Calculated properties

When monoclinic ordered CaLaAl$_{1.5}$Ga$_{0.5}$Si$_{2}$ in Cm is calculated with r²SCAN+SOC (remark: doubtful: it includes the strain energy of another functional's geometry), the energy of mixing from CaLaAl2Si2 and CaLaGa2Si2 in the P-3m1 structure is 0.893 meV/atom.